| formula | system | method | remark | solute binding energy at the most stable site relative to a substitutional site in bulk Ru, negative if bound [eV] |
|---|---|---|---|---|
| Ge at the Σ7 (21-30)[0001] symmetric tilt grain boundary in hcp Ru | one solute atom per 0.61 nm² | GGA-PBEsol | the same calculation in r2SCAN missed its lab check | -1.27 |
| aluminum at the coincidence-lattice interface of ruthenium (0001) with the nitrogen-terminated (111) face of TiN | 1.01 nm² of interface per solute atom, surface cell ratio 16:13, relative rotation 13.9°, residual TiN strain 0.3% / 0.3% | GGA-PBEsol | not checked against measurements; an idealized interface, with no sites tried inside the TiN | -0.98 |
| Co at the coincidence interface of Ru(0001) with O-terminated α-quartz SiO2(0001) | one solute atom per 0.82 nm², matched at 13:4 surface cells, rotated by 13.9°, SiO2 strained by -0.9% and -0.9% | RPBE | not checked against measurements; an idealized interface, with no sites tried inside the SiO2 | -0.45 |
| Si at the coincidence interface of Ru(0001) with Si-terminated 3C-SiC(111) | 0.76 nm² of interface per solute atom, surface cell ratio 4:3, relative rotation 30°, residual SiC strain 1.4% / 1.4% | RPBE | not checked against measurements; an idealized interface, with no sites tried inside the SiC | -0.50 |